Computed values

We ran r2SCAN on zinc blende beryllium telluride and found that its calculated band gap is 2.4 eV. Experiment gives it a band gap of 2.8 eV (zinc blende, 300 K, indirect, optical reflection).

When rhombohedral Li2NaAsBr6 [R-3, #148] is calculated with HSE06, the calculated band gap is 3.9 eV.